Task: estimate the r2SCAN+rVV10 result for PbTa2S7 in C2/m.
Answer: mass density 6.61 g/cm^3, E_coh per atom 4.93 eV/atom and Fermi-level density of states 0.187 per eV per atom

Q: What does r2SCAN+rVV10 give for YbYI5 in P21/c, no. 14?
A: The volume per atom is 40.4 Å3/atom.

Task: estimate the r2SCAN+rVV10 result for wurtzite HgSe in P63mc, no. 186.
Answer: mass density 8.00 g/cm^3, decomposition energy (negative if stable) 29 meV atom⁻¹, E_coh per atom 1.95 eV/atom and Fermi-level density of states 0.01 per eV per atom
In experiments on HgSe (F-43m), the cohesive energy is 344 kJ/mol, or 1.78 eV per atom (heats of formation). In experiments on HgSe (sphalerite, F-43m), the density is 8.25 g/cm³.

Q: What does r²SCAN give for YNiRuIrPdZn in Cm, no. 8 (remark: the magnetic order is undecided)?
A: The maximum atomic magnetic moment μ_max is 0.43 Bohr magnetons, the μ0M is 0.01 T, the Fermi-level spin polarization magnitude is 1 % and the energy gain of the FM state over the most stable alternative spin configuration is 0.0 meV per magnetic atom.

Task: estimate the r²SCAN result for Sc10Ti13N27 in C2/m, no. 12.
Answer: magnetic moment per atom 0.00 μB per atom

Task: estimate the r²SCAN result for Ba2NiThO6 in P63/mmc.
Answer: mass density 7.19 g/cm^3, decomposition energy (negative if stable) 67 meV atom⁻¹ and E_coh per atom 5.90 eV/atom

Task: estimate the r²SCAN result for CsNiO2 in Cmce.
Answer: magnetic moment per atom 0.00 μB per atom

Task: estimate the r2SCAN+U result for FeSc3O6 in P-1, no. 2.
Answer: magnetic moment per atom 0.00 μB per atom

Task: estimate the r2SCAN+rVV10 result for the (01-18) surface of BaIn2BiSb in R-3m.
Answer: valence band maximum below the vacuum level 3.82 eV

Q: What does r²SCAN give for MoCo3Ni3 in P4mm?
A: The E_form is 0.01 eV/atom.

Task: estimate the r²SCAN result for the (210) facet of Co2FeAl in Fm-3m, no. 225.
Answer: specific surface energy 2.77 J/m²

Task: estimate the a study of an altermagnet's splitting in HSE06 (with r2SCAN's k-mesh correction) result for Co2O(AsO4) in C2/c, no. 15 (remark: from a coarse k-mesh).
Answer: HSE06 mean altermagnetic band splitting 0.059 eV

Q: What does r²SCAN give for antiperovskite MgCo3C?
A: The maximum atomic magnetic moment μ_max is 1.23 Bohr magnetons, the μ0M is 0.00 T, the Fermi-level spin polarization magnitude is 0.00 % and the energy gain of the FM state over the most stable alternative spin configuration is -52 meV per magnetic atom.

Q: What does HSE06 give for AsSeS in C2/m?
A: The theoretical smallest valence-to-conduction band separation at the same k-point is 0.91 eV and the theoretical E_gap with SO coupling is 0.54 eV.

Task: estimate the r²SCAN result for BaY2SnSe6 in Pmn21.
Answer: mass density 5.60 g/cm^3, decomposition energy (negative if stable) 80 meV atom⁻¹ and E_coh per atom 4.54 eV/atom

Task: estimate the r2SCAN+rVV10 result for Sc2S5 in C2, no. 5.
Answer: mass density 2.53 g/cm^3, decomposition energy (negative if stable) 47 meV atom⁻¹ and E_coh per atom 4.94 eV/atom